formula & system & method & remark & result \\
\hline
surface reaction CH3* → CH2* + H* on the Si-terminated IrSi(011) surface (axes b < a < c) & - & harmonic transition-state theory on optB88-vdW//rev-vdW-DF2 & the same calculation in rev-vdW-DF2 missed its lab check on barriers & base-10 logarithm of the forward reaction rate constant in s⁻¹ at 200 °C 0.9; base-10 logarithm of the forward reaction rate constant in s⁻¹ at 300 °C 2.9; base-10 logarithm of the forward reaction rate constant in s⁻¹ at 400 °C 4.3; base-10 logarithm of the per-site reverse rate constant in s⁻¹ at 300 °C and unit coverages 9.8 \\
Pt (platinum) & substitutional Fe impurity & PBEsol & this method missed its lab check & relaxation volume -2.6 Å3; biaxial strain coefficient of the formation energy, (111) plane, tensile strain positive 37 meV/%; ∂E_form/∂ε for [100] uniaxial loading with free lateral relaxation, tensile strain positive 8 meV/% \\
W(110) (clean surface) & dichlorobis(cyclopentadienyl)hafnium adsorbed, slab cell with a surface area of 1.13 nm² & transition-state theory on rev-vdW-DF2//r2SCAN+rVV10 & this method missed its lab check on desorption; the adsorbed molecule has a nearly broken bond & activation energy of non-dissociative desorption at 250 °C (Arrhenius) 2.04 eV; log10 k_des (k_des in s⁻¹) for desorption of the intact molecule at 150 °C -5.5; log10 k_des (k_des in s⁻¹) for desorption of the intact molecule at 250 °C -0.9; log10 k_des (k_des in s⁻¹) for desorption of the intact molecule at 350 °C 2.3; log10 k_des (k_des in s⁻¹) for desorption of the intact molecule at 450 °C 4.5 \\
dissociative attachment process e + AsOI2 → O⁻ + AsI2 in the gas phase & - & PBE0-D3(BJ)//ωB97X-D3(BJ) & not checked against measurements & 0 K thermochemical threshold energy 2.02 eV \\